Simulation summary

We ran r²SCAN on In 3d in ordered In<sub>0.125</sub>Al<sub>0.875</sub>N (Cm) (reference: indium, in space group 139) and found that its E<sub>B</sub> measured from E<sub>VBM</sub> is 442.52 eV, its core-electron binding energy shift (ΔCEBE) is -1.38 eV, its ΔBE (initial-state contribution) is -2.72 eV and its BE shift due to core-hole screening is 1.34 eV.
When Te 3d5/2 in ordered Mg<sub>0.5</sub>Cd<sub>0.5</sub>Te (R3m) is calculated with HSE06, the E<sub>B</sub> measured from E<sub>VBM</sub> is 568.68 eV.
When the Ru 3d core level of RuIn3 (P42/mnm) (reference: ruthenium, in space group 194) is calculated with r²SCAN, the E<sub>B</sub> measured from E<sub>VBM</sub> is 279.13 eV, the core-electron binding energy shift (ΔCEBE) is -0.87 eV, the ΔBE (initial-state contribution) is -1.20 eV and the BE shift due to core-hole screening is 0.33 eV.
We ran HSE06 on C 1s in CdCN<sub>2</sub> (R-3m) and found that its E<sub>B</sub> measured from E<sub>VBM</sub> is 284.80 eV.
When N 1s in Hf<sub>2</sub>ZrN<sub>4</sub> (Cmcm) (reference: TiN, in space group 225) is calculated with r²SCAN, the E<sub>B</sub> measured from E<sub>VBM</sub> is 395.21 eV, the core-electron binding energy shift (ΔCEBE) is -1.96 eV, the ΔBE (initial-state contribution) is -2.36 eV and the BE shift due to core-hole screening is 0.40 eV.
We ran r²SCAN on Ba 3d in BaNi<sub>4</sub>O<sub>8</sub> (R-3m) (reference: barium, in space group 229) and found that its E<sub>B</sub> measured from E<sub>VBM</sub> is 779.52 eV, its core-electron binding energy shift (ΔCEBE) is -0.98 eV, its ΔBE (initial-state contribution) is -2.84 eV and its BE shift due to core-hole screening is 1.86 eV.
When the Si 2p3/2 core level of Mg2SnSiP4 (I-4) is calculated with HSE06, the E<sub>B</sub> measured from E<sub>VBM</sub> is 99.42 eV.
We ran r²SCAN on Be 1s in NaBeSb (P6<sub>3</sub>/mmc) (reference: beryllium, in space group 194) and found that its E<sub>B</sub> measured from E<sub>VBM</sub> is 112.05 eV, its core-electron binding energy shift (ΔCEBE) is 0.25 eV, its ΔBE (initial-state contribution) is 0.19 eV and its BE shift due to core-hole screening is 0.06 eV.
We ran r²SCAN on the Cs 3d photoelectron line of NbAgCs2Se4 (Fddd, orthorhombic) (reference: caesium, in space group 229) and found that its E<sub>B</sub> measured from E<sub>VBM</sub> is 724.27 eV, its core-electron binding energy shift (ΔCEBE) is -2.33 eV, its ΔBE (initial-state contribution) is -3.36 eV and its BE shift due to core-hole screening is 1.02 eV.
We ran HSE06 on O 1s in LaTaO<sub>4</sub> (Pbca) and found that its E<sub>B</sub> measured from E<sub>VBM</sub> is 526.51 eV.
We ran HSE06 on Mg 2p3/2 in AgMg<sub>2</sub>AlSe<sub>4</sub> (I-42m) and found that its E<sub>B</sub> measured from E<sub>VBM</sub> is 49.22 eV.
When the Ge 3d5/2 core level of Al6Ge5 (R-3c) is calculated with HSE06, the E<sub>B</sub> measured from E<sub>VBM</sub> is 28.20 eV.